orthorhombic Sr2BiMnS5 (space group Cmc2_1, No. 36) | r²SCAN (remark: may be too low, without LO-TO splitting) | phonon cut-off frequency ν_max: 369 cm⁻¹
monoclinic RbBiO2 (space group C2/c, No. 15) | r²SCAN | phonon cut-off frequency ν_max: 595 cm⁻¹ | maximum longitudinal phonon frequency at the Gamma point: 593 cm⁻¹ | first moment of the normalized phonon density of states: 221 cm⁻¹ | Debye temperature from the mean phonon frequency: 424 K | maximum phonon gap: 32 cm⁻¹ | E_ZPE: 41.2 meV atom⁻¹
rhombohedral Mn2AlCr3S8 (space group R-3m, No. 166) | r²SCAN | phonon cut-off frequency ν_max: 402 cm⁻¹ | maximum longitudinal phonon frequency at the Gamma point: 398 cm⁻¹ | first moment of the normalized phonon density of states: 249 cm⁻¹ | Debye temperature from the mean phonon frequency: 477 K | maximum phonon gap: 0 cm⁻¹ | E_ZPE: 46.3 meV atom⁻¹
orthorhombic La3VO6 (space group Cmc2_1, No. 36) | r2SCAN+U | phonon cut-off frequency ν_max: 645 cm⁻¹ | maximum longitudinal phonon frequency at the Gamma point: 641 cm⁻¹ | first moment of the normalized phonon density of states: 280 cm⁻¹ | Debye temperature from the mean phonon frequency: 536 K | maximum phonon gap: 17 cm⁻¹ | E_ZPE: 52.0 meV atom⁻¹
Ag4CdGe2S7 (space group Cc) | r²SCAN | phonon cut-off frequency ν_max: 423 cm⁻¹ | maximum longitudinal phonon frequency at the Gamma point: 423 cm⁻¹ | first moment of the normalized phonon density of states: 179 cm⁻¹ | Debye temperature from the mean phonon frequency: 344 K | maximum phonon gap: 26 cm⁻¹ | E_ZPE: 33.3 meV atom⁻¹
rhombohedral BiFe2ScO6 (space group R3, No. 146) | r2SCAN+U | phonon cut-off frequency ν_max: 653 cm⁻¹ | maximum longitudinal phonon frequency at the Gamma point: 653 cm⁻¹ | first moment of the normalized phonon density of states: 323 cm⁻¹ | Debye temperature from the mean phonon frequency: 619 K | maximum phonon gap: 19 cm⁻¹ | E_ZPE: 60.0 meV atom⁻¹
hexagonal BaNi2Al9 (space group P6/mmm, No. 191) | r²SCAN | phonon cut-off frequency ν_max: 460 cm⁻¹ | first moment of the normalized phonon density of states: 226 cm⁻¹ | Debye temperature from the mean phonon frequency: 433 K | maximum phonon gap: 119 cm⁻¹ | E_ZPE: 41.9 meV atom⁻¹ | specific isochoric heat capacity cv at T = 298 K: 0.539 J/(g K)
rutile tin dioxide (space group P4_2/mnm, No. 136) | r²SCAN | phonon cut-off frequency ν_max: 764 cm⁻¹ | first moment of the normalized phonon density of states: 385 cm⁻¹ | Debye temperature from the mean phonon frequency: 739 K | maximum phonon gap: 75 cm⁻¹ | E_ZPE: 71.6 meV atom⁻¹ | specific isochoric heat capacity cv at T = 298 K: 0.366 J/(g K); vs expt.: Debye temperature 554.8 K (rutile, 298 K, from elastic constants, Hill average of measured single-crystal constants)
rhombohedral Lu6IrO12 (space group R-3, No. 148) | r²SCAN | phonon cut-off frequency ν_max: 715 cm⁻¹ | first moment of the normalized phonon density of states: 327 cm⁻¹ | Debye temperature from the mean phonon frequency: 627 K | maximum phonon gap: 30 cm⁻¹ | E_ZPE: 60.8 meV atom⁻¹ | specific isochoric heat capacity cv at T = 298 K: 0.261 J/(g K)
orthorhombic Y2Te2S (space group Ibam, No. 72) | r2SCAN+rVV10 (remark: may be too low, without LO-TO splitting) | phonon cut-off frequency ν_max: 351 cm⁻¹
MnHf4(PO4)6 (space group R-3) | r2SCAN+U | phonon cut-off frequency ν_max: 1281 cm⁻¹ | maximum longitudinal phonon frequency at the Gamma point: 1277 cm⁻¹ | first moment of the normalized phonon density of states: 486 cm⁻¹ | Debye temperature from the mean phonon frequency: 933 K | maximum phonon gap: 282 cm⁻¹ | E_ZPE: 90.4 meV atom⁻¹
rhombohedral barium carbonate (space group R3m, No. 160) | r²SCAN | phonon cut-off frequency ν_max: 1525 cm⁻¹ | maximum longitudinal phonon frequency at the Gamma point: 1525 cm⁻¹ | first moment of the normalized phonon density of states: 503 cm⁻¹ | Debye temperature from the mean phonon frequency: 965 K | maximum phonon gap: 426 cm⁻¹ | E_ZPE: 93.5 meV atom⁻¹